Simulation summary

## NiAl$_5$Ca$_4$O$_{13}$ (P1), far pair
HSE06 results
remark: doubtful: the cell, or its vacuum, may be too small for this result
E(pair) − E(isolated defects): -0.006 eV

## Cu$_4$As (I4/m), (110) facet, 12.3 Å film
r2SCAN results
work function: 4.0 eV

## monoclinic wolframite-type WCuO$_4$, (001) facet, 5.0 Å film
MACE-MPA-0 (machine-learned potential) results
remark: not the ground state
E$_{surf}$: 0.6 J m-2

## AuVNb$_2$ (P4/mmm), (110) facet, 6.8 Å film
HISS results
remark: doubtful: it includes the strain energy of another functional's geometry
E$_{surf}$: 2.1 J m-2

## chalcopyrite CdSiSb$_2$, (110) facet, 6.7 Å film
r2SCAN results
calculated band gap: 0.3 eV

## Be$_2$SrN$_2$ (I4/mcm), (100) facet, 11.2 Å film
HSE12 results
calculated minimum direct band gap: 3.104 eV

## InCuPdHf (F$\bar{4}$3m), (110) facet, 6.8 Å film
r2SCAN results
density of electronic states g(E) within roughly 0.2 eV on either side of the Fermi level: 0.686 states/eV per atom

## SrRu2O6 (P-31m)
PBEsol results
E$_{form}$: -1.5 eV/atom

## Zr$_5$P$_2$S$_4$ (R$\bar{3}$m), substitutional selenium impurity at the phosphorus site, 1 in 6
HSE06+D3(BJ) results
remark: doubtful: it includes the strain energy of another functional's geometry
substitutional energy: 0.5 eV

## Sn$_3$AuPd$_4$Ba$_2$ (P$\bar{4}$m2)
HISS results
density of electronic states g(E) within roughly 0.4 eV on either side of the Fermi level: 0.420 states/eV per atom

## PdSrTe (P$\bar{6}$m2), neutral palladium-on-tellurium antisite defect (site 1 of 2), 36-atom cell
PBEsol results
density of electronic states g(E) within roughly 0.4 eV on either side of the Fermi level: 0.148 states/eV per atom

## Nb$_2$VAlO$_8$ (Cm)
PBEsol results
net magnetic moment μ: 0.2 μB/atom

## AlTi (Pmma), (010) facet, 9.7 Å film
AM05 results
work function: 3.6 eV

## Nb$_4$TaGe$_3$ (C2/c), neutral tantalum-on-niobium antisite defect, 32-atom cell, from the pure elements
PBEsol results
ΔE$_f$: 0.2 eV

## L12 Cu$_3$Pd, substitutional arsenic impurity at the copper site, 16.7% As
PBEsol+DMFT results
maximum PM-phase persistent d-shell moment: 0.013 μ_B
largest unscreened (instantaneous) d-shell local moment: 0.653 μ_B

## LuYF$_6$ (Fm$\bar{3}$m)
PBE0@PBE results
calculated widest DOS gap near the Fermi level E$_F$: 10.11 eV
calculated E$_{LUMO}$ − E$_{HOMO}$: 10.11 eV

## Al$_5$Mn$_2$V (I4/mmm)
SevenNet-0 (machine-learned potential) results
remark: doubtful: it relaxed to a cell whose proportions differ from the given one's by over 8%
atomic volume: 14 Å³ per atom

## GaFe$_5$Ti$_4$ (P4/mmm), (110) facet, 6.2 Å film
r2SCAN results
remark: doubtful
work function: 4.5 eV

## ZrTeS4, Sb substituting for S (next to 2 Te and 1 Zr) in a sheet, 1 in 48
HLE17 results
net spin magnetic moment per cell: 1 μ_B
largest local magnetic moment (spin contribution): 0.350 μ_B

## Mg4La2RhAg (Amm2)
r2SCAN results
density of electronic states g(E) within roughly 0.4 eV on either side of the Fermi level: 0.571 states/eV per atom

## In$_3$Hf$_5$ (P6$_3$/mcm), substitutional zirconium impurity at the hafnium site (8-fold site), 1 in 20
r2SCAN results
substitutional energy: -0.2 eV

## Sn$_{10}$Au$_4$Ni (R$\bar{3}$m)
WC results
density of electronic states g(E) within roughly 0.4 eV on either side of the Fermi level: 0.464 states/eV per atom

## Sc$_6$As$_2$P$_3$S (P$\bar{1}$), substitutional zirconium impurity at the scandium site (next to 1 As, 3 P and 2 S), 1 in 18
r2SCAN results
substitutional energy: 0.7 eV

## MnAsS$_4$ (C2/m), atomically thin sheet, 2 layers
rVV10 results
net magnetic moment μ: 0.4 μB/atom

## AlNaP$_2$Se$_6$, substitutional arsenic impurity at the phosphorus site in a sheet, 25% As
PBEsol results
electron affinity (EA): 4.2 eV

## Mn2CoSi (Pmmm), Sb substituting for Si, 1 in 8
EV93 results
remark: doubtful
density of electronic states g(E) within roughly 0.4 eV on either side of the Fermi level: 0.576 states/eV per atom
spin polarization ratio near the Fermi energy: 80.53 %
net spin magnetic moment per cell: 25.02 μ_B
largest local magnetic moment (spin contribution): 3.020 μ_B

## In2Al10P4Bi3As5 (P1)
HSE06 results
remark: doubtful: it includes the strain energy of another functional's geometry
ΔH$_{mix}$ relative to InAl$_5$P$_2$Bi$_4$ (Cm) and InAl$_5$P$_2$As$_4$ (Cm): 12.49 meV/atom

## epsilon-SnCu$_3$ (Pmmn), (001) facet, 14.3 Å film
PBEsol results
work function: 4.5 eV

## rock-salt PbSe (Fm-3m), neutral Se vacancy, 32-atom cell, Pb-rich
PBEsol results
remark: doubtful
ΔE$_f$: 1.3 eV

## Ag$_2$Pt$_4$Se$_7$S (P1), middle pair
HSE06 results
remark: doubtful: it includes the strain energy of another functional's geometry
E(pair) − E(isolated defects): 0.010 eV

## NiCo (Pnma), (010) facet, 7.9 Å film
AM05 results
work function: 4.9 eV

## VTlCs$_2$Se$_4$ (I$\bar{4}$2m), substitutional cadmium impurity at the thallium site, 1 in 4
PBEsol+DMFT results
maximum PM-phase persistent d-shell moment: 0.573 μ_B
largest unscreened (instantaneous) d-shell local moment: 1.792 μ_B